Simulation summary

Q: What does HISS give for Cl on O's site in amorphous Ga2O3 (at an O site originally bonded to Ga at 1.90 Å, Ga at 1.90 Å, Ga at 1.98 Å, Fermi level at the conduction band minimum, against ½Cl2 and ½O2) (remark: a learned potential made the glass; not checked against measurements; one site in one model)?
A: The formation energy (charge +1) is 3.85 eV and the formation energy (charge -1) is 3.65 eV.

Task: estimate the CCSD(T)-corrected RPA+rSE//r2SCAN+rVV10 result for WF₆ on hydroxylated α-quartz SiO₂(0001) with 9.7 geminal (Q2) silanols per nm² (0.70 intact molecules per nm²) (remark: not checked against measurements).
Answer: adsorption energy (negative if bound) -0.26 eV

Q: What does r2SCAN+rVV10//rev-vdW-DF2 give for the reaction Al(CH2CHCH2)* → Al* + CH2CHCH2* on Al/Co-terminated CoAl(110) (remark: the same calculation in rev-vdW-DF2 missed its lab check; the slab's lower magnetic state isn't used)?
A: The activation barrier from the adsorbed reactant is 1.11 eV.

Q: What does HSE06 on r2SCAN+rVV10 geometries give for a free-standing wurtzite (P6_3mc) AlN(101̄0) slab with 6 cation layers (both in-plane lattice parameters strained by +2%, bare faces) (remark: not checked against measurements)?
A: The surface energy (mean of both faces, relative to the equally strained crystal) is 2.06 J/m², the energy relative to the bulk wurtzite (P63mc) phase without strain is 364.8 meV per cation, the energy of the equally strained crystal that it was cut from relative to the bulk wurtzite (P63mc) phase without strain is 21.0 meV per cation and the magnitude of the difference between its faces' vacuum levels is 0.00 eV.

Task: estimate the r2SCAN result for orthorhombic Si2 Ti1 in Fddd (structure type C54, axis convention c > a > b, shear plane (001), shear direction [110], other σ_ij = 0).
Answer: shear modulus (at small strain) 86 GPa

Q: What does LDA give for Y-substituted m-phase ZrO₂ (P21/c) with an Y cation fraction of 6.25% and a compensating O-vacancy fraction of 1.56% (lattice-matched to the polar phase's (111) plane under +2% biaxial strain, own minimum-energy orientation, cation disorder from a single Zr₃₀Y₂O₆₃ SQS) (remark: not checked against measurements)?
A: The computed band gap (counting any defect levels) is 3.52 eV.

Q: What does HSE06 give for a Si dangling bond (backed by two Ge and one Si) with Sb in place of the Si near the interface of HfO2/SiO2 on Si0.75Ge0.25(001) strained to Si (Si₀.₇₅Ge₀.₂₅ side of interface 4, the lower (001) face of Si₀.₇₅Ge₀.₂₅ against SiO₂, 0.6 Å in) (remark: one site in one model; not checked against measurements)?
A: The passivation reaction energy (negative if exothermic) exchanging atoms with rhombohedral Sb and Si (Fermi level at mid-gap of Si0.75Ge0.25) is -1.05 eV.

Task: estimate the optB88-vdW//rev-vdW-DF2 result for ZnI adsorbed on the Cu(111) surface (remark: the same calculation in rev-vdW-DF2 missed its lab check; some starts fell apart, so it may be short-lived).
Answer: formation energy (against Zn(s), HI(g) and H2(g)) -1.62 eV